DFT results

compound; symmetry; functional; bulk modulus [GPa]
RbTlCdSe3; C2, monoclinic; r2SCAN+rVV10; 27
Al9PbBi2Sb7Te; R3m, rhombohedral; r²SCAN; 51
Hf3Zr4TiO16; I-4m2; r²SCAN; 231
Ca4NiO3; P4mm, tetragonal; LDA; 100
PHF4; Pbcm, orthorhombic; r2SCAN+rVV10; 14
layered perovskite Sr2MoO4; -; r²SCAN; 145
columbite MnNb2O6; -; r2SCAN+U; 147
CaAl2O4; P21/m, monoclinic; r²SCAN; 169
Re4Os2Ir; P63/mmc; r²SCAN; 401
LiRuO3; R3c, rhombohedral; r²SCAN; 160
NiRu3Al4; P4/mmm, tetragonal; LDA; 219
infinite-layer SrFeO2; -; r2SCAN+U; 116
LiRu8N; P3m1, trigonal; r²SCAN; 234
Cu4Ga3Ge; R3, rhombohedral; r²SCAN; 110
LiIn2; Immm, orthorhombic; r²SCAN; 39
Ba7Bi8O24; Pm-3m, cubic; r²SCAN; 121
CuBe2AlTe4; I-4, tetragonal; r²SCAN; 58
SnSb; P63/mmc; r²SCAN; 56
ZnTa2O6; Pbcn; r²SCAN; 182
TiSn7O16; Cmmm, orthorhombic; r²SCAN; 211
ScGe2SbTe6; R3, rhombohedral; r2SCAN+rVV10; 26
Na4Ca(CN2)3; Im-3m, cubic; r²SCAN; 71
Mn2HfO6; P-31m, trigonal; r2SCAN+U; 237
HfNb2C3; P4/nmm; r²SCAN; 288
Pb2P2Se6; R-3, rhombohedral; r²SCAN; 16
NbMoGeSi3; P4mm, tetragonal; r²SCAN; 189
Sr4Sn3O10; I4/mmm, tetragonal; r²SCAN; 147
Mg2ScS3; P63/mmc, hexagonal; r2SCAN+rVV10; 87
K2Hg3Cd3Po4Te3; P3, trigonal; r2SCAN+rVV10; 29
Zr10Co9CuSn2Bi8; P-4, tetragonal; r²SCAN; 127
fergusonite LuNbO4; C2/c; r²SCAN; 162
HfTiTa2Re4; P4/mmm, tetragonal; r²SCAN; 262